Calculated properties

When the gas-phase dissociative ionization e⁻ + WO2(NEtMe)2 → WO(NEtMe)2 + O⁺ + 2 e⁻ is calculated with r2SCAN-D4//ωB97X-D3(BJ) (remark: not checked against measurements), the thermochemical threshold at 0 K is 21.13 eV.
When the gas-phase dissociative ionization e⁻ + InMe2(dmp) → InMe(dmp)⁺ + CH3 + 2 e⁻ (dmp: 3-dimethylaminopropyl) is calculated with r2SCAN-D4//ωB97X-D3(BJ) (remark: not checked against measurements), the thermochemical threshold at 0 K is 7.49 eV.
We ran ωB97M-V//ωB97X-D3(BJ) on formation of the N2⁺ fragment ion via e⁻ + Cu(N2) → Cu + N2⁺ + 2e⁻ in the gas phase (remark: not checked against measurements; unsure, as CCSD(T) disagrees) and found that its thermochemical threshold at 0 K is 15.95 eV.
We ran r2SCAN-D4//ωB97X-D3(BJ) on the gas-phase dissociative ionization e⁻ + TiCpMe → TiCp + CH3⁺ + 2 e⁻ (remark: not checked against measurements; a ground state's spin is unsure) and found that its thermochemical threshold at 0 K is 12.96 eV.
When the dipolar dissociation (DD) channel e⁻ + AlH2I → H⁻ + [AlHI]⁺ + e⁻ (gas phase) is calculated with ωB97M-V//ωB97X-D3(BJ) (remark: not checked against measurements), the thermochemical threshold at 0 K is 9.82 eV.
When the gas-phase dissociative ionization e⁻ + ScCl2(OMe) → ScCl2⁺ + OCH3 + 2 e⁻ is calculated with CCSD(T)//ωB97X-D3(BJ) (remark: not checked against measurements), the thermochemical threshold at 0 K is 12.43 eV.
We ran PBE0-D3(BJ)//ωB97X-D3(BJ) on the gas-phase dissociative ionization e⁻ + AlMe(NHtBu) → Al(NHtBu)⁺ + CH3 + 2 e⁻ (remark: not checked against measurements) and found that its thermochemical threshold at 0 K is 9.41 eV.
When the gas-phase ion-pair formation e⁻ + InMe(NMe3) → InMe⁻ + NMe3⁺ + e⁻ is calculated with ωB97M-V//ωB97X-D3(BJ) (remark: not checked against measurements), the thermochemical threshold at 0 K is 8.09 eV.
We ran ωB97M-V//ωB97X-D3(BJ) on the dipolar dissociation (DD) channel e⁻ + CI4 → I⁻ + [CI3]⁺ + e⁻ (gas phase) (remark: not checked against measurements) and found that its thermochemical threshold at 0 K is 6.15 eV.
We ran r2SCAN-D4//ωB97X-D3(BJ) on the gas-phase ion-pair formation e⁻ + ZrCl3(OiPr) → ZrCl3⁻ + OiPr⁺ (rearranged) + e⁻ (remark: not checked against measurements; a ground state's spin is unsure) and found that its thermochemical threshold at 0 K is 9.35 eV.
When the gas-phase dissociative electron attachment e⁻ + Nb(NtBu)H → NbH⁻ + NtBu is calculated with ωB97M-V//ωB97X-D3(BJ) (remark: not checked against measurements; a ground state's spin is unsure), the thermochemical threshold at 0 K is 4.55 eV.
We ran ωB97M-V//ωB97X-D3(BJ) on the electron-attachment-induced fragmentation of vapor-phase MnI(CO) into Mn(CO)⁻ and neutral I (remark: not checked against measurements; spin-contaminated) and found that its thermochemical threshold at 0 K is 2.45 eV.
We ran CCSD(T)//ωB97X-D3(BJ) on dissociative electron attachment to gas-phase Al(SiH3)2 forming SiH3⁻ and Al(SiH3) (remark: not checked against measurements) and found that its thermochemical threshold at 0 K is 0.25 eV.
We ran r2SCAN-D4//ωB97X-D3(BJ) on the dissociation of an isolated CHCl3 molecule into CHCl2 and Cl⁻ upon capture of a free electron (remark: not checked against measurements) and found that its thermochemical threshold at 0 K is -0.60 eV.
We ran PBE0-D3(BJ)//ωB97X-D3(BJ) on the gas-phase dissociative ionization e⁻ + Rh(EtCp)2 → Rh(EtCp) + EtCp⁺ + 2 e⁻ (remark: not checked against measurements; a ground state's spin is unsure) and found that its thermochemical threshold at 0 K is 11.60 eV.
When e + Ir(O)H2 → H + Ir(O)H+ + 2e (dissociative ionization, gas phase) is calculated with ωB97M-V//ωB97X-D3(BJ) (remark: not checked against measurements), the thermochemical threshold at 0 K is 12.30 eV.